Within HSE06 on r2SCAN geometries, Sb dissolved interstitially in amorphous silicon nitride SiN:H with 20% H (charge -1, Fermi level at mid-gap, mean over cells' lowest sites) (remark: not checked against measurements; the glass is a bond-switching model; the guest binds to a flaw of the glass in some cells) is found to have an E_sol (ref. free Sb atom) of -0.44 eV.
Within PBE0-D3(BJ) on r2SCAN+rVV10 geometries, one CO molecule in porous organosilicate glass (SiCOH) with two methyl groups to three Si (modelled as Si27C18O45H54) (at one cell's lowest site, centred 2.96 Å from the nearest atom of the undisturbed glass, closest contact O to H 2.93 Å) (remark: not checked against measurements; the glass is a bond-switching model) is found to have a binding energy of the dissolved species in the host (free gas as zero, negative if bound) of -0.22 eV.
An Ag-on-Ta substitution (Ag(Ta)) in tantalum carbide (No. 225) (rich limits set by the pure elements or spontaneous vacancies, ignoring other compounds) was studied in optB86b-vdW on r2SCAN geometries (remark: not checked against measurements), where its heat of solution of bulk silver at the Ta-rich limit equals 4.89 eV and its heat of solution of bulk silver at the C-rich limit equals 4.29 eV.
interstitial Zn in amorphous In2O3 (charge +2, Fermi level at mid-gap, mean over cells' lowest sites) was studied in PBEsol on r2SCAN geometries (remark: not checked against measurements; a learned potential made the glass), where its solution energy referenced to bulk Zn equals -2.94 eV and its E_sol (ref. free Zn atom) equals -4.52 eV.